Simulation summary

| Crystal | Symmetry | System | Theory | Remark | ΔE_sub [eV] |
|---|---|---|---|---|---|
| MgZrRuRh | P4mm | Li dopant on a Mg site, 1/8 substitution | PET-OMat-S (machine-learned potential) | - | 0.9 |
| ZrPt2S3Se3 | P3m1 | Te dopant on a Se site (site 2 of 3), 1/12 substitution | r²SCAN+rVV10 | - | 0.3 |
| Cd3SSe2 | Cc | As dopant on a S site, 1/6 substitution | SOGGA | doubtful: it includes the strain energy of another functional's geometry | 2.3 |
| FeB-type ZrGe | - | Hf dopant on a Zr site, 1/16 substitution | AM05 | doubtful: it includes the strain energy of another functional's geometry | 0.4 |
| Hf5IrGa2 | Fmmm | Zr dopant on a Hf site (6-fold site), 1/20 substitution | r2SCAN | - | -0.1 |
| Mg2Si | Pnma | Al substituting for Si, 1 in 16 | vdW-DF2 | doubtful: it includes the strain energy of another functional's geometry | 0.5 |
| W3Se2Te4 | P3m1 | As dopant on a Se site (site 2 of 2), 1/8 substitution | HSE06 | doubtful: it includes the strain energy of another functional's geometry | 1.4 |
| chalcopyrite CuBSe2 | - | Ge dopant on a Cu site, 1/10 substitution | PET-OMat-S (machine-learned potential) | - | 2.3 |
| γ-Na2MoO4 | - | Nb dopant on a Mo site, 1/4 substitution | r2SCAN | - | 1.1 |
| La2Au4GaGe3 | C222 | As dopant on a Ge site (4-fold site), 1/9 substitution | MACE-MPA-0 (machine-learned potential) | - | 0.1 |
| Ba2Al4Si3Ge | C222 | Sn dopant on a Si site (5-fold site), 1/9 substitution | r²SCAN+SOC | doubtful: it includes the strain energy of another functional's geometry | -0.2 |
| CdHg2Te3 | Pm | Ga substituting for Hg (site 3 of 4), 1 in 8 | r2SCAN | - | 0.2 |